Simulation summary

Ge1 Pd1 Pt1 Si1 [P2_1/m], +1% biaxial strain in the (100) plane, other dimensions held / CHGNet 0.3.0 (machine-learned potential) / energy relative to the unstrained cell -16.68 meV/atom / mean in-plane stress, positive in tension 0.836 GPa